| compound | symmetry | theory | result |
|---|---|---|---|
| Ca₂CrMgN₄ | Pmn2₁, orthorhombic | DFT (r2SCAN) | 3d-projected electron count per Cr site in the occupied bands 4.2; centre of gravity of the occupied Cr 3d states with respect to the top of the valence band -3.45 eV; 2p-projected electron count per N site in the occupied bands 4.4; centre of gravity of the occupied N 2p states with respect to the top of the valence band -2.18 eV |
| Ba₂GaGePd₆ | C2/m, monoclinic | DFT (r2SCAN) | Im ε_inter at ħω = 3 eV 10; Im ε_inter at ħω = 5 eV 4.4 |
| Ba₃In₄Rh₂ | C2/m, monoclinic | DFT (r2SCAN) | EFG tensor eigenvalue V_zz for Rh 5.63 ×10²¹ V/m²; η_Q(Rh) 0.60 |
| NpO₆PbPt | P3̄1c, trigonal | DFT (r2SCAN) | 6s-projected electron count per Pb site in the occupied bands 1.9; centre of gravity of the occupied Pb 6s states with respect to the top of the valence band -5.44 eV; 6p-projected electron count per Pb site in the occupied bands 0.8; centre of gravity of the occupied Pb 6p states with respect to the top of the valence band -3.59 eV; 5d-projected electron count per Pt site in the occupied bands 7.6; centre of gravity of the occupied Pt 5d states with respect to the top of the valence band -3.92 eV |